## TiSi2 in Fddd, randomly placed Ga atoms on Si sites, 2.9 per 100 lattice sites, or 4% of the Si sites, atoms at rest, averaged over directions
LDA + Kubo-Greenwood on PBEsol geometries results
remark: the extrapolation to zero broadening is over 20% unsure; may be somewhat high, as the method gives the perfect crystal a resistivity too
residual resistivity: 7.9 μΩ cm
residual resistivity per defect concentration: 2.8 μΩ cm per % of sites

## W in Im-3m, randomly placed S atoms on W sites, 6.0 per 100 lattice sites, atoms at rest, averaged over directions
LDA + Kubo-Greenwood on PBEsol geometries results
remark: spin-orbit coupling, which is left out, would probably raise it; not fully relaxed
residual resistivity: 64.8 μΩ cm
residual resistivity per defect concentration: 11 μΩ cm per % of sites

## Ru in P63/mmc, randomly placed Pd atoms on Ru sites, 3.1 per 100 lattice sites, atoms at rest, averaged over directions
r2SCAN + Kubo-Greenwood on PBEsol geometries results
residual resistivity: 6.0 μΩ cm
residual resistivity per defect concentration: 1.9 μΩ cm per % of sites

## molybdenum in Im-3m, randomly distributed substitutional Ti on Mo sites, 6.0 defects per 100 lattice sites, static lattice, directionally averaged
LDA + Kubo-Greenwood on PBEsol geometries results
residual resistivity: 4.6 μΩ cm
residual resistivity per defect concentration: 0.77 μΩ cm per % of sites

## cobalt disilicide in Fm-3m, randomly distributed substitutional Pt on Co sites, 9% of Co sites, equivalent to 2.9 per 100 total lattice sites, no thermal vibrations, isotropic average
LDA + Kubo-Greenwood on PBEsol geometries results
remark: the extrapolation to zero broadening is over 20% unsure
residual resistivity: 4.7 μΩ cm
residual resistivity per defect concentration: 1.6 μΩ cm per % of sites